Calculated properties

1. L12 MnNi3: DFT (r2SCAN) interband ε2 (3 eV) 22, interband ε2 (5 eV) 6.5
2. RuIr3 (Pm-3m): DFT (r2SCAN) colour CIELAB (L*) 89, colour CIELAB (a*) 1, colour CIELAB (b*) 0.00, colour CIELAB (C*) 1
3. V2MoPt (P4/mmm): DFT (r2SCAN) states at the Fermi level per eV per atom of its element (V 3d) 1.23, states at the Fermi level per eV per atom of its element (Mo 4d) 0.25, states at the Fermi level per eV per atom of its element (Pt 5d) 0.42
4. Nb8W (I4/mmm): DFT (r2SCAN) elastic constant (C11) 268 GPa, elastic constant (C12) 142 GPa, elastic constant (C13) 144 GPa, elastic constant (C33) 269 GPa, elastic constant (C44) 12.5 GPa, elastic constant (C66) 15.6 GPa